Simulation summary

According to r2SCAN+rVV10, the reaction Si2H6(g) → SiH3* + SiH3* (dissociative adsorption; SiH3 goes to the P atom and SiH3 to the Si atom) at the two atoms of one dimer (bare Si and bare P) on otherwise H-terminated Si(001)-(2×1) (surface cell area 2.36 nm²) has a transition-state interatomic distance of the Si–P bond made in the reaction of 3.51 Å, a transition-state interatomic distance of the Si–Si bond made in the reaction of 2.37 Å, a R(Si-Si) in the transition-state geometry, bond broken of 2.70 Å and a lower bound on ν_imag at the transition state of 59 1/cm.